Calculated properties

1. reaction of Ni(CO)₄ vapor with 2 equiv of O₂ gas yielding solid nickel and 4 equiv of CO₂ gas: ωB97M-V with measured sublimation enthalpies (remark: this method missed its lab check) 298 K reaction enthalpy -10.80 eV
2. reaction Co(tmeda)Cl2(g) + 3 SiH3CH3(g) → CoSi2(s) + tmeda(g) + SiCl2(g) + 3/2 C2H2(g) + 15/2 H2(g), tmeda: tetramethylethylenediamine: ωB97M(2) with measured sublimation enthalpies and rev-vdW-DF2's formation energy of the solid (remark: the same calculation in ωB97M-V missed its lab check) 298 K reaction enthalpy 5.27 eV
3. overall reaction MoI₄(g) + 2 Si₂H₆(g) = MoSi₂(s) + 2 SiI₂(g) + 6 H₂(g): CCSD(T) with measured sublimation enthalpies and rev-vdW-DF2's formation energy of the solid 298 K reaction enthalpy -1.95 eV
4. overall W(s) deposition reaction from WO₂Cl₂(g) and 2 NH₃(g), releasing N₂(g), 2 HCl(g) and 2 H₂O(g): ωB97M(2) with measured sublimation enthalpies (remark: the same calculation in ωB97M-V missed its lab check) 298 K reaction enthalpy 1.80 eV
5. the reaction Ti(N(CH3)2)3Cp(g) + 2 SiH3Cl(g) → TiSi(s) + 3 CH3NCH2(g) + SiCl2(g) + 5/2 C2H4(g) + 2 H2(g): CCSD(T) with measured sublimation enthalpies and rev-vdW-DF2's formation energy of the solid 298 K reaction enthalpy 5.12 eV
6. reaction Al(CH3CH(CH2)CH3)3(g) + Ru(EtCp)2(g) → RuAl(s) + 7/4 EtCpH(g) + 3 CH3C(CH2)CH3(g) + 7/8 C2H4(g), EtCpH: 1-ethylcyclopentadiene: CCSD(T) with measured sublimation enthalpies and rev-vdW-DF2's formation energy of the solid 298 K reaction enthalpy 1.50 eV
7. the reaction RhF6(g) + 3/4 Si2H6(g) → Rh(s) + 3/2 SiF4(g) + 9/4 H2(g): CCSD(T) with measured sublimation enthalpies 298 K reaction enthalpy -19.08 eV
8. the reaction Cu(P(CH3)3)Cp(g) + 25/2 O3(g) → Cu(s) + P(CH3)3(g) + 5 CO2(g) + 25/2 O2(g) + 5/2 H2O(g): ωB97M-V with measured sublimation enthalpies (remark: this method missed its lab check) 298 K reaction enthalpy -51.34 eV
9. reaction Ru(hfac)2(CO)2(g) + 2 AlH3(N(CH3)3)(g) → Ru(s) + 2 AlH2(hfac)(g) + 2 N(CH3)3(g) + 2 CO(g) + H2(g), hfac: hexafluoroacetylacetonate: ωB97M(2) with measured sublimation enthalpies (remark: the same calculation in ωB97M-V missed its lab check) 298 K reaction enthalpy -0.34 eV
10. reaction Ni(EtCp)2(g) + 4 SiH2I2(g) → NiSi2(s) + 2 cyclo[C(CHCH3)CHCHCHCH](g) + 2 SiI4(g) + 5 H2(g): ωB97M(2) with measured sublimation enthalpies and rev-vdW-DF2's formation energy of the solid (remark: the same calculation in ωB97M-V missed its lab check) 298 K reaction enthalpy 1.11 eV
11. Ti(C₆H₆)₂/SiH₃N(CH₃)₂ process 5 Ti(C₆H₆)₂ (gas) + 3 SiH₃N(CH₃)₂ (gas) -> Ti₅Si₃ (solid) + 10 C₆H₆ (gas) + 3 CH₃NCH₂ (gas) + 6 H₂ (gas): ωB97M(2) with measured sublimation enthalpies and rev-vdW-DF2's formation energy of the solid (remark: the same calculation in ωB97M-V missed its lab check) 298 K reaction enthalpy -2.62 eV
12. net reaction Ir(CH₂CHCH₂)₃ (gas) + 3 HCHO (gas) ⟶ Ir (solid) + 3 CH₂CCH₂ (gas) + 3 CO (gas) + 9/2 H₂ (gas): ωB97M(2) with measured sublimation enthalpies (remark: the same calculation in ωB97M-V missed its lab check) 298 K reaction enthalpy 4.23 eV